| formula | symmetry | case | functional | product ρλ of resistivity and mean free path (constant mean free path) [×10⁻¹⁶ Ω m²] |
|---|---|---|---|---|
| Re₃As₇ | Im3̄m, cubic | r²SCAN geometry | HSE06 | 115 |